When BiAlMg2O6 (R3) ((0001) biaxial strain, ε∥ = +1.6%, ε⊥ = 0) is calculated with GGA-PBEsol, the calculated minimum direct energy gap is 1.514 eV.